DFT results

Task: estimate the r2SCAN+rVV10 result for Cs2Cu3Au3S4 (P-3m1).
Answer: D_calc 6.08 g/cm³, energy relative to the most stable decomposition products 60 meV per atom and cohesive energy (E_coh) 3.67 eV per atom

Task: estimate the r2SCAN result for Ti3O (P312).
Answer: D_calc 4.90 g/cm³, energy relative to the most stable decomposition products 10 meV per atom, cohesive energy (E_coh) 5.74 eV per atom and DOS(EF) 0.52 per eV per atom

Q: What does r2SCAN+rVV10 give for InZrTe (P4/nmm)?
A: The D_calc is 7.70 g/cm³, the energy relative to the most stable decomposition products is 38 meV per atom, the cohesive energy (E_coh) is 4.43 eV per atom and the DOS(EF) is 0.49 per eV per atom.

Task: estimate the r2SCAN result for Zr5Cd2PbB8 (P3m1).
Answer: D_calc 7.49 g/cm³, energy relative to the most stable decomposition products 54 meV per atom, cohesive energy (E_coh) 5.98 eV per atom and DOS(EF) 0.28 per eV per atom

Task: estimate the PBEsol result for TaPd5Te (P4/mmm).
Answer: D_calc 11.61 g/cm³, energy relative to the most stable decomposition products 98 meV per atom and DOS(EF) 0.94 per eV per atom

Task: estimate the r2SCAN result for HfNbO4 (P-1).
Answer: D_calc 8.24 g/cm³, energy relative to the most stable decomposition products 43 meV per atom, cohesive energy (E_coh) 7.29 eV per atom and DOS(EF) 0.07 per eV per atom

Task: estimate the r2SCAN result for Cu3In3Pb2Sn (P3m1).
Answer: D_calc 8.78 g/cm³, cohesive energy (E_coh) 3.06 eV per atom and DOS(EF) 0.365 per eV per atom

Task: estimate the r2SCAN result for Ho6Ni16Si7 (Fm-3m).
Answer: D_calc 8.97 g/cm³, energy relative to the most stable decomposition products 17 meV per atom and DOS(EF) 0.67 per eV per atom

Q: What does r2SCAN+rVV10 give for CdZnP4 (P41)?
A: The D_calc is 3.94 g/cm³, the energy relative to the most stable decomposition products is 16 meV per atom and the cohesive energy (E_coh) is 3.10 eV per atom.

Q: What does r2SCAN give for Sc2ZrTlP2S2 (R-3m)?
A: The D_calc is 5.10 g/cm³, the energy relative to the most stable decomposition products is 9 meV per atom, the cohesive energy (E_coh) is 5.17 eV per atom and the DOS(EF) is 0.20 per eV per atom.

Q: What does r2SCAN+rVV10 give for Ba2BS6 (P21/c)?
A: The D_calc is 3.51 g/cm³, the energy relative to the most stable decomposition products is 6 meV per atom and the cohesive energy (E_coh) is 4.57 eV per atom.

Task: estimate the r2SCAN+rVV10 result for eta-AuSn4 (Ccce).
Answer: D_calc 8.91 g/cm³, energy relative to the most stable decomposition products 55 meV per atom, cohesive energy (E_coh) 3.54 eV per atom and DOS(EF) 0.41 per eV per atom
Measurements on AuSn4 (η, PtSn4 type, Aea2) find a density of 9.2 g/cm³.

Q: What does r2SCAN+U give for MnTiO3-I?
A: The D_calc is 4.59 g/cm³ and the energy relative to the most stable decomposition products is -32 meV per atom.
When it is measured, the density is 4.54 g/cm³ (pyrophanite, specific gravity of mineral).

Q: What does r2SCAN+U give for Ca6FeCr5O24 (I-4m2)?
A: The D_calc is 3.19 g/cm³ and the energy relative to the most stable decomposition products is 37 meV per atom.

Task: estimate the revTPSS result for Mo16Ga7B16 (Pmm2).
Answer: D_calc 8.41 g/cm³ and DOS(EF) 0.26 per eV per atom

Q: What does r2SCAN give for CaPb2MgO6 (R3)?
A: The D_calc is 7.22 g/cm³, the energy relative to the most stable decomposition products is 23 meV per atom and the cohesive energy (E_coh) is 4.50 eV per atom.